{"formula": "AlNiPtLa", "sg": "R3m, rhombohedral", "xc": "HSE12s", "average DOS within approximately ±0.4 eV of the Fermi level [states/eV per atom]": 0.483}
{"formula": "CoV15", "sg": "Cmmm, orthorhombic", "case": "neutral vacant vanadium site (site 4 of 7), supercell of 32 atoms", "xc": "r2SCAN", "average DOS within approximately ±0.4 eV of the Fermi level [states/eV per atom]": 1.355}
{"formula": "Pd14NbTi", "sg": "Cmmm, orthorhombic", "xc": "N12", "volume [Å³/atom]": 15}
{"formula": "(110) SnRuMn2 surface", "sg": "F-43m, cubic", "case": "4.3-Å-thick slab", "xc": "LDA", "net magnetization [μ_B/atom]": 1.8}